First-principles data

A neutral Rb vacancy in RbTlClBr in P4/mmm (32-atom cell, from the pure elements) was studied in r2SCAN, where its formation enthalpy equals 4.62 eV. NbPdSi in P-62m was studied in mBEEF (remark: doubtful: it includes the strain energy of another functional's geometry), where its formation enthalpy equals -0.65 eV atom⁻¹. Within PBEsol, H on the O site (site 1 of 3) in ZnMg$_{5}$O$_{6}$ in R32, #155 (1 in 24) is found to have a substitution energy of 6.19 eV. Within r2SCAN, Co substituting for Pd in MnFe3PdNi in Pm (1 in 6) (remark: doubtful: a reported test of magnetic order or of stability may not show what is said of it) is found to have a total spin magnetic moment of the cell of 82.77 μB and a largest local spin magnetic moment μ$_{spin}$ of 3.652 μB. Within PBEsol, Mn substituting for Si in orthorhombic MgSiN2 in Pna21 (1 in 8) is found to have a substitution energy of 3.99 eV. SnSc$_{4}$N$_{2}$S in P-6m2, #187 was studied in SCAN, where its DOS near E$_{F}$ (about ±0.4 eV) equals 0.336 states/eV per atom. Within HSE06, a (100)-oriented NbNaK$_{2}$Se$_{4}$ surface in I-42m, #121 (12.0 Å film) is found to have a calculated VBM–CBM gap of 2.47 eV. A sheet of Ca2CdI6 in P-31m (2 layers) was studied in HSE06+D3, where its cleavage energy E$_{cl}$ equals 0.12 J m-2. Within r2SCAN, Zn substituting for Al in double perovskite Sr2AlTaO6 in Fm-3m (1 in 4) is found to have an a-axis lattice constant of 7.825 angstrom, an average distance from the impurity site to the 6 nearest atoms of 1.985 angstrom and a ΔV$_{atom}$/V$_{atom}$ of 1.481 %. Within r2SCAN, InGa5Al2N8 in C222 is found to have a calculated largest spacing between adjacent energy levels near the Fermi level of 2.218 eV and a calculated electronic gap between occupied and empty levels of 2.218 eV. Within HSE06, Fe$_{4}$Ca$_{4}$P$_{4}$CN$_{3}$ in I4mm, #107 is found to have a DOS near E$_{F}$ (about ±0.4 eV) of 0.193 states/eV per atom and a mixing energy relative to CaFePN and CaFePC in the P4/nmm structure of 50.54 meV/atom. Within HISS, a film, in (100) orientation, of AgBaSb (about 7 Å thick (on the ordered crystal's own axes)) is found to have a calculated VBM–CBM gap of 0.00 eV.